With transition-state theory on HSE06-D3(BJ)//r²SCAN+rVV10 with a CCSD(T) cluster correction, we obtain for the reaction O-SnBr3* + H2O → O-SnBr2(OH)* + HBr (co-reactant's ligand exchange; following O-H* + SnBr4 → O-SnBr3* + HBr; the grafted Sn is bonded to one O of the surface) on α-cristobalite SiO₂(101) surface with 4.9 single silanol groups/nm² (1.63 nm² cell) (remark: r2SCAN+rVV10 missed its lab check on barriers; the products lie above the transition state) a log10 of the pseudo-first-order rate constant (s⁻¹) for reaction of a free site with the gas at 1 Torr and 100 °C of -3.7, a log10 of the pseudo-first-order rate constant (s⁻¹) for reaction of a free site with the gas at 1 Torr and 200 °C of -2.9, a log10 of the pseudo-first-order rate constant (s⁻¹) for reaction of a free site with the gas at 1 Torr and 300 °C of -2.3, a log10 of the pseudo-first-order rate constant (s⁻¹) for reaction of a free site with the gas at 1 Torr and 400 °C of -1.9, a log_10 k(100 °C) for barrier crossing by the adsorbed reactant (k in s⁻¹) of -2.8 and a log_10 k(200 °C) for barrier crossing by the adsorbed reactant (k in s⁻¹) of 0.3.

Calculations on the etch step (*Si)(*SiH)2Si• + SF4(g) → (*Si)(*SiH)2SiF + SF3(g) (the dangling bond taking F from SF4) on Si(110):H (1 H per top Si) (1.25 nm² cell) with transition-state theory on r²SCAN+rVV10 (remark: this method missed its lab check on barriers; semilocal DFT tends to lower or remove radicals' barriers) yield a log₁₀[r(1 Torr, 25 °C)/s⁻¹] for reaction from the gas phase (r per free site) of 2.4, a log₁₀[r(1 Torr, 250 °C)/s⁻¹] for reaction from the gas phase (r per free site) of 2.1, a log₁₀[r(1 Torr, 600 °C)/s⁻¹] for reaction from the gas phase (r per free site) of 2.2, a log10 of the forward rate constant (s⁻¹) at 25 °C, starting from the adsorbed reactant of 6.2, a log10 of the forward rate constant (s⁻¹) at 250 °C, starting from the adsorbed reactant of 9.1 and a log10 of the forward rate constant (s⁻¹) at 600 °C, starting from the adsorbed reactant of 10.7.

Calculations on the reaction O-H* + SiCl4 → O-SiCl3* + HCl (first ligand exchange) on Ge(100)-(2×1) with 0.5 ML OH and 0.5 ML H, one of each per dimer, every OH on the same side of the dimer row (1.28 nm² cell) with transition-state theory on r²SCAN+rVV10 (remark: this method missed its lab check on barriers) yield a log10 of the gas-surface reaction rate in s⁻¹ per free site at a reactant gas pressure of 1 Torr and 100 °C of 2.0, a log10 of the gas-surface reaction rate in s⁻¹ per free site at a reactant gas pressure of 1 Torr and 200 °C of 1.8, a log10 of the gas-surface reaction rate in s⁻¹ per free site at a reactant gas pressure of 1 Torr and 300 °C of 1.6, a log10 of the gas-surface reaction rate in s⁻¹ per free site at a reactant gas pressure of 1 Torr and 400 °C of 1.6, a base-10 logarithm of the rate constant (s⁻¹) at 100 °C, with the adsorbed state as the initial state of 8.2 and a base-10 logarithm of the rate constant (s⁻¹) at 200 °C, with the adsorbed state as the initial state of 9.3.